Simulation summary

* Mn2Fe3Sn(PO4)6 (space group P1): r2SCAN+U density 3.61 g/cm³